bilayer of GaSe-type Ga2SSe (S-Ga-Ga-Se from the bottom) on GaS in AbbA CbbC stacking, stacking listed bottom to top, anions in uppercase, layers strained to a common in-plane lattice constant / rev-vdW-DF2 (remark: not checked against measurements) / ΔV (top vacuum − bottom vacuum): 248.5 mV / interlayer shear phonon frequency with the layers treated as rigid: 16.3 cm⁻¹ / interlayer breathing mode of rigid layers: 27.6 cm⁻¹
parallel bilayer of H-WTe2 on GaS midway between AbbA BcB and AbbA CaC stacking, stacking listed bottom to top, anions in uppercase, layers strained to a common in-plane lattice constant / HSE06-D3(BJ) on r²SCAN+rVV10 geometries (remark: not checked against measurements) / ΔV (top vacuum − bottom vacuum): -23.5 mV
bilayer of GaSe-type Ga2SSe (Se-Ga-Ga-S from the bottom) on GaSe in AbbA AccA stacking, stacking listed bottom to top, anions in uppercase, layers strained to a common in-plane lattice constant / optB86b-vdW (remark: not checked against measurements) / ΔV (top vacuum − bottom vacuum): -264.7 mV
ZrSSe/SnS₂ heterobilayer (top/bottom) in AbC/BaC stacking, upper layer Se-Zr-S bottom to top, stacking listed bottom to top, anions in uppercase, layers strained to a common in-plane lattice constant / optB86b-vdW (remark: not checked against measurements) / ΔV (top vacuum − bottom vacuum): -28.6 mV / interlayer shear phonon frequency with the layers treated as rigid: 18.9 cm⁻¹ / interlayer breathing mode of rigid layers: 34.4 cm⁻¹
a bilayer of SnSSe (Se-Sn-S from the bottom) on SnSe2 in AbC AbC stacking, sites lettered from the bottom, anions in capitals, strained to a common lattice / rev-vdW-DF2 (remark: not checked against measurements) / ΔV (top vacuum − bottom vacuum): -333.8 mV / interlayer shear phonon frequency with the layers treated as rigid: 18.9 cm⁻¹ / interlayer breathing mode of rigid layers: 27.6 cm⁻¹
parallel bilayer of CdI₂-type ZnBr₂ on ZrS₂ in AbC AbC stacking, stacking listed bottom to top, anions in uppercase, layers strained to a common in-plane lattice constant / optB86b-vdW (remark: not checked against measurements) / ΔV (top vacuum − bottom vacuum): 96.9 mV / interlayer shear phonon frequency with the layers treated as rigid: 16.8 cm⁻¹ / interlayer breathing mode of rigid layers: 34.3 cm⁻¹
bilayer of ZrSSe (S-Zr-Se from the bottom) in AbC BcA stacking, stacking order: bottom → top, anions: uppercase / optB86b-vdW (remark: not checked against measurements) / ΔV (top vacuum − bottom vacuum): -98.9 mV / interlayer shear phonon frequency with the layers treated as rigid: 10.8 cm⁻¹ / interlayer breathing mode of rigid layers: 33.4 cm⁻¹
bilayer of MoSiGeN4 (N-Si-N-Mo-N-Ge-N from the bottom) midway between AbBcBbA BcCaCcB and AbBcBbA CaAbAaC stacking, stacking order: bottom → top, anions: uppercase / HSE06-D3(BJ) on r²SCAN+rVV10 geometries (remark: not checked against measurements) / ΔV (top vacuum − bottom vacuum): -1073.8 mV
antiparallel MgCl₂/PtS₂ heterobilayer (MgCl₂ on top) at the midpoint between the AbC AcB and AbC BaC stackings, stacking listed bottom to top, anions in uppercase, layers strained to a common in-plane lattice constant / HSE06-D3(BJ) on r²SCAN+rVV10 geometries (remark: not checked against measurements) / ΔV (top vacuum − bottom vacuum): 110.8 mV
a bilayer of HfSSe (S-Hf-Se from the bottom) on HfSe2 in AbC BcA stacking, sites lettered from the bottom, anions in capitals, strained to a common lattice / HSE06-D3(BJ) on r²SCAN+rVV10 geometries (remark: not checked against measurements) / ΔV (top vacuum − bottom vacuum): -79.0 mV
a parallel bilayer of MoSi2N4 in AbBcBbA BcCaCcB stacking, under a vertical pressure of 1 GPa, sites lettered from the bottom, anions in capitals / HSE06-D3(BJ) on r²SCAN+rVV10 geometries (remark: not checked against measurements) / ΔV (top vacuum − bottom vacuum): 154.9 mV
bilayer of GaSe-type Ga2SSe (Se-Ga-Ga-S from the bottom) on ZrS2 in AbC AccA stacking, stacking listed bottom to top, anions in uppercase, layers strained to a common in-plane lattice constant / rev-vdW-DF2 (remark: not checked against measurements) / ΔV (top vacuum − bottom vacuum): -156.1 mV / interlayer shear phonon frequency with the layers treated as rigid: 17.0 cm⁻¹ / interlayer breathing mode of rigid layers: 34.9 cm⁻¹
bilayer of HfSSe (S-Hf-Se from the bottom) on GaSe in AbbA AbC stacking, stacking listed bottom to top, anions in uppercase, layers strained to a common in-plane lattice constant / optB86b-vdW (remark: not checked against measurements) / ΔV (top vacuum − bottom vacuum): -150.9 mV
vertically stacked bilayer of ZrSSe over ZrS₂ (ZrSSe ordered S-Zr-Se from below) at the midway point between AbC AcB and AbC BaC stacking, stacking listed bottom to top, anions in uppercase, layers strained to a common in-plane lattice constant / optB86b-vdW (remark: not checked against measurements) / ΔV (top vacuum − bottom vacuum): -8.8 mV
bilayer of GaSe-type GaInS2 (S-Ga-In-S from the bottom) on HfSe2 in AbC BccB stacking, stacking listed bottom to top, anions in uppercase, layers strained to a common in-plane lattice constant / rev-vdW-DF2 (remark: not checked against measurements) / ΔV (top vacuum − bottom vacuum): -360.5 mV / interlayer shear phonon frequency with the layers treated as rigid: 11.0 cm⁻¹ / interlayer breathing mode of rigid layers: 27.5 cm⁻¹
bilayer of GaSe-type In2SSe (S-In-In-Se from the bottom) in AbbA CbbC stacking, stacking order: bottom → top, anions: uppercase / rev-vdW-DF2 (remark: not checked against measurements) / ΔV (top vacuum − bottom vacuum): 398.5 mV / interlayer shear phonon frequency with the layers treated as rigid: 15.0 cm⁻¹ / interlayer breathing mode of rigid layers: 23.5 cm⁻¹
bilayer of GaSe-type Ga2SeTe (Se-Ga-Ga-Te from the bottom) on SnSe2 in AbC AccA stacking, stacking listed bottom to top, anions in uppercase, layers strained to a common in-plane lattice constant / rev-vdW-DF2 (remark: not checked against measurements; rough, as the gap is nearly or fully closed) / ΔV (top vacuum − bottom vacuum): 501.2 mV / interlayer shear phonon frequency with the layers treated as rigid: 13.9 cm⁻¹ / interlayer breathing mode of rigid layers: 25.5 cm⁻¹
a parallel bilayer of GaSe in AbbA BccB stacking, at -4% biaxial strain, sites lettered from the bottom, anions in capitals / rev-vdW-DF2 (remark: not checked against measurements) / ΔV (top vacuum − bottom vacuum): -21.7 mV / interlayer shear phonon frequency with the layers treated as rigid: 12.0 cm⁻¹ / interlayer breathing mode of rigid layers: 24.0 cm⁻¹ / average electrostatic potential at the top-layer atoms relative to the bottom-layer atoms: -21.4 mV
bilayer of GaSe-type GaInSe2 (Se-Ga-In-Se from the bottom) in AbbA BaaB stacking, stacking order: bottom → top, anions: uppercase / r²SCAN+rVV10 (remark: not checked against measurements) / ΔV (top vacuum − bottom vacuum): -492.1 mV / areal density of electrons transferred from the bottom to the top layer: -0.51 ×10¹² cm⁻²
PtSSe(S-Pt-Se)/PtSe₂, halfway between AbC AbC and AbC BcA, PtSSe on top and its atoms listed from the bottom, stacking listed bottom to top, anions in uppercase, layers strained to a common in-plane lattice constant / optB86b-vdW (remark: not checked against measurements) / ΔV (top vacuum − bottom vacuum): 479.9 mV
parallel bilayer of GaSe-type InS in AbbA BccB stacking, stacking order: bottom → top, anions: uppercase / HSE06-D3(BJ) on r²SCAN+rVV10 geometries (remark: not checked against measurements) / ΔV (top vacuum − bottom vacuum): 19.3 mV
bilayer of GaSe-type Ga2SeTe (Te-Ga-Ga-Se from the bottom) on ZrSe2 in AbC BccB stacking, stacking listed bottom to top, anions in uppercase, layers strained to a common in-plane lattice constant / optB86b-vdW (remark: not checked against measurements; rough, as the gap is nearly or fully closed) / ΔV (top vacuum − bottom vacuum): 10.0 mV / interlayer shear phonon frequency with the layers treated as rigid: 11.6 cm⁻¹ / interlayer breathing mode of rigid layers: 27.8 cm⁻¹
parallel bilayer of CdCl2 on GaSe in AbbA AbC stacking, stacking listed bottom to top, anions in uppercase, layers strained to a common in-plane lattice constant / optB86b-vdW (remark: not checked against measurements) / ΔV (top vacuum − bottom vacuum): 13.7 mV
bilayer of GaSe-type GaInSe2 (Se-In-Ga-Se from the bottom) on ZrSe2 in AbC AbbA stacking, stacking listed bottom to top, anions in uppercase, layers strained to a common in-plane lattice constant / optB86b-vdW (remark: not checked against measurements) / ΔV (top vacuum − bottom vacuum): 312.1 mV / interlayer shear phonon frequency with the layers treated as rigid: 14.9 cm⁻¹ / interlayer breathing mode of rigid layers: 28.1 cm⁻¹